First-principles data

We ran HSE06 hybrid DFT on Zn_In (next to 3 Pd, 2 Pt and 6 Ti) in hexagonal Ti2PtPdIn2 [P-6m2, No. 187] (substituted fraction x = 1/12) and found that its density of states within about 0.4 eV of the Fermi level is 0.461 states/eV per atom.
When a freestanding sheet of rhombohedral ZrS2 [R-3m, No. 166] (thickness of 3 layers) is calculated with rVV10, the cleavage energy is 0.37 J/m².